First-principles data

We ran DFT-PBEsol on WGe<sub>2</sub> (tungsten digermanide) (space group Pnma, orthorhombic) and found that its reflectance at 589 nm is 46.84 %, its refractive index at 589 nm is 4.995, its refractive index at 193 nm is 1.853 and its extinction coefficient at 193 nm is 3.553.
When KU<sub>2</sub>Te<sub>6</sub> (space group Immm, orthorhombic) is calculated with DFT-PBEsol, the density of states within about 0.2 eV of the Fermi level is 1.679 states/eV per atom, the spin polarisation near the Fermi level is 92.34 % and the largest spin moment on one atom is 1.916 μB.
When Pd<sub>8</sub>SbP<sub>2</sub> (space group C2/m, monoclinic) (biaxial ε<sub>∥</sub> = +0.75%, (100) plane) is calculated with DFT (r2SCAN), the lattice constant a is 7.320 Å, the lattice constant b is 10.90 Å, the lattice constant c is 4.421 Å, the density is 10.09 g/cm³, the mean distance to the nearest neighbour is 2.415 Å and the shortest distance from Pd to its first shell of neighbours is 2.359 Å.
When W6Cu7 (space group R-3m) (+3% uniaxial strain along [1-100]) is calculated with DFT-PBEsol, the volume is 13.2 Å³/atom.